r²SCAN + T-matrix and Boltzmann transport gives a substitutional Pt impurity at the Mg site in rocksalt magnesium monoxide (charge q = 0, 2S = 2, n_def = 1×10²⁰ cm⁻³, T = 300 K, BTE-RTA) (remark: this method missed its lab check; leaves out scattering by the defect's spin or reorientation) a frequency at which the cumulative κL reaches 50% of its total of 7.2 THz and a phonon MFP at 50% thermal conductivity accumulation of 20 nm.

LAK on r²SCAN geometries gives an H atom (neighbours Ga at 1.60 Å (which has 3 O), Ga at 2.00 Å (3 O); nearest O at 2.62 and 2.83 Å) at an O vacancy holding one H (charge 0; as H on metal; the missing O was bonded to 3 Ga; nearest metals Ga at 1.6 Å, Ga at 2.1 Å, Ga at 2.1 Å, Zn at 3.4 Å and Ga at 3.5 Å) in amorphous oxide of Ga and Zn in the atomic ratio 2:1 (remark: not checked against measurements; a learned potential made the glass; this form is never the stable one in HSE06) a one-third of the trace of the ¹H hyperfine tensor of 63.8 MHz, a principal ¹H hyperfine coupling constant of least magnitude of 52.9 MHz, a middle eigenvalue of the ¹H hyperfine matrix (ordered by magnitude) of 55.1 MHz and a ¹H A-tensor principal value (largest by absolute value) of 83.5 MHz.

r²SCAN+rVV10 predicts that MoF6 adsorbed on a full inhibitor layer of trimethoxy(propyl)silane (bound by Si(nPr)(OMe)3 + H* → SiC5H13O2* + CH4O; 2.8 per nm²), less one molecule per cell, on amorphous SiO2 with 4.1 OH per nm² (1.45 nm² cell) (remark: not checked against measurements; one patch of a glass that a learned potential made; the slab has a lower form) has a molecular adsorption energy, E(surface + molecule) − E(surface) − E(molecule) of -0.57 eV.

HSE06 gives an interstitial P atom in cubic red copper oxide (Pn-3m) (remark: this charge state isn't settled) a P–O nearest-neighbour bond length for charge +1 of 1.60 angstrom, a P–O nearest-neighbour bond length for charge 0 of 1.61 angstrom and a P–O nearest-neighbour bond length for charge -1 of 1.62 angstrom.